Calculated properties

Crystal, Space group, Case, experimental value, Theory, Remark, Result
orthorhombic BaO6Cl2, "Fdd2, No. 43", "Se incorporated on the Cl sublattice, 1/8 substitution", -, B3PW91, -, theoretical largest gap near EF 4.800 eV; theoretical HOMO-LUMO gap 2.643 eV; total magnetization of the cell 1 μ_B; maximum atom-resolved spin moment 0.219 μ_B
BaLa2Co, P-3m1, -, -, AM05, -, average DOS within approximately ±0.2 eV of the Fermi level 1.045 states/eV per atom; average Fermi velocity 2.548 10⁵ m/s
Ba2TbSbO6, Fm-3m, "(110) surface, 6.0 Å film", -, PBEsol+SOC, -, magnetic moment 0.59 μB per atom
tetragonal Al3CuPd4, "P4/mmm, No. 123", "(110)-oriented surface, d_slab = 4.3 Å", -, DFT-HSE06, doubtful: it includes the strain energy of another functional's geometry, γ_surf 1.36 J/m^2
Ga6As5Sb, Cm, -, -, MACE-MPA-0 (machine-learned potential), -, shear sound speed (polycrystalline) 2.094 km s⁻¹; Debye temperature derived from elastic moduli 238.9 K
orthorhombic Pu, "Fddd, No. 70", "(110)-oriented surface, d_slab = 10.3 Å", -, DFT-r2SCAN, -, γ_surf 1.70 J/m^2
rhombohedral AgSc5Se6S2, "R3m, No. 160", -, -, DFT-r2SCAN, -, harmonic mean of the directional hole effective masses 1.143 m0; ΔE_mix vs. F-43m Sc5AgS8 and F-43m Sc5AgSe8 3.136 meV/atom
tetragonal TiS2, "I41/amd, No. 141", -, "TiS2 (P-3m1): band gap 0.2 eV (approximate, degenerate semiconductor)", PBE0-1/3, -, theoretical largest gap near EF 1.340 eV; theoretical HOMO-LUMO gap 1.340 eV
2Ha-TaSe2, -, -, -, HSE06+D3(BJ), doubtful: a reported test of magnetic order or of stability may not show what is said of it, average DOS within approximately ±0.4 eV of the Fermi level 0.539 states/eV per atom
ZrSe2, R-3m, -, -, rev-vdW-DF2, -, elastic tensor component C44 3.13 GPa; ν_VRH 0.296
orthorhombic PtCa2P, "Amm2, No. 38", "(010)-oriented surface, d_slab = 8.6 Å", -, DFT-r2SCAN, -, theoretical band-gap energy 0.00 eV
CrPt4Cu3, C2/m, "Ni substituting for Cu (next to 4 Cr and 8 Pt), 1 in 12", -, DFT-PBEsol, -, unit-cell parameter a 5.443 Å; b 5.444 Å; lattice constant c 7.693 Å; ⟨d⟩ from the doped site to its 12 NNs 2.646 Å; relative change in volume per atom -0.335 %
tetragonal Ga3InZn4Ca2, "P-4m2, No. 115", -, -, DFT-r2SCAN, -, average DOS within approximately ±0.4 eV of the Fermi level 0.315 states/eV per atom
monoclinic AlIn2P3, "Cm, No. 8", -, -, DFT-r2SCAN, -, mean atomic volume 23.8 Å³ per atom
orthorhombic Ni5Co2Mn, "Fmm2, No. 42", -, -, MACE-MPA-0 (machine-learned potential), -, formation energy from the elements -0.03 eV per atom
triclinic La6Ge2AsTe3, "P-1, No. 2", -, -, DFT (LDA), -, average DOS within approximately ±0.4 eV of the Fermi level 0.282 states/eV per atom